{"formula": "Rb₃ICl₂F₆", "sg": "C2/m, #12", "xc": "vdW-DF2", "remark": "doubtful: it relaxed to a cell whose proportions differ from the given one's by over 8%", "ΔH_mix relative to RbClF₂ (R-3m) and RbIF₂ (R-3m) [meV atom⁻¹]": 1.116}